DFT results

At the r2SCAN meta-GGA level, CaScZn4 in Pmmm shows a bulk modulus of 64 GPa.
According to r2SCAN meta-GGA, hexagonal close-packed Pd has a bulk modulus of 182 GPa. Measurements on Pd (Fm-3m) find a bulk modulus of 195 GPa (corrected for zero-point effects).
At the r2SCAN meta-GGA level, Mn3RhP2 in Pmc21 shows a bulk modulus of 107 GPa.
According to r2SCAN meta-GGA, Ti3Co4Ge2Si2 in Immm has a bulk modulus of 173 GPa.